AgMnAs2O7 (C2) | HSE | formation energy: -1.22 eV/atom
pyrochlore Lu2Ti2O7 (Fd-3m) | r²SCAN | formation energy: -3.60 eV/atom
Sc3AlO6 (R-3) | GGA-PBEsol | formation energy: -3.51 eV/atom
Mn2RuGe (F-43m) | r²SCAN | formation energy: -0.22 eV/atom
Sr4PbO6 (R-3c) | r2SCANh | formation energy: -2.48 eV/atom
Mg11Mn2O13 (Immm) | r2SCAN+U | formation energy: -2.87 eV/atom
Pb4Zr3TiO12 (I4mm) | r2SCANh | formation energy: -2.66 eV/atom
hausmannite (Mn3O4) | HSE | formation energy: -1.97 eV/atom; vs lab value: formation enthalpy = -1380 kJ/mol (298 K)
Hf3Fe2Si3 (Cmcm) | GGA-PBEsol | formation energy: -0.83 eV/atom
Ti3Mo2Si3 (Amm2) | r²SCAN | formation energy: -0.62 eV/atom
CaPbTe2 (P4/nmm) | r2SCAN+rVV10 | formation energy: -1.20 eV/atom
zinc-blende BePo (F-43m) | r²SCAN | formation energy: -0.13 eV/atom